Calculated properties

[HSE06@PBE] Zn3SSe2 (P3m1), (11-20) surface, 8.0 Å film: calculated bandgap energy = 2.99 eV
[PBE+D3(BJ)] 3R-MoSSe (R3m), freestanding sheet, 1 layer (remark: doubtful): conduction-band effective mass = 0.55 m0
[DFT (r2SCAN)] rutile-type silicon dioxide(100), 12.6 Å film: average nearest-neighbour interatomic distance = 1.739 Å, distance between the top and bottom atomic planes of the slab = 12.25 Å, shortest interatomic distance = 1.683 Å
[DFT (r2SCAN)] C11b niobium disilicide(001) (I4/mmm), 12.2 Å film: electron work function = 4.21 eV [experimental value: NbSi2 (P6222): work function = 4.19 eV (298 K)]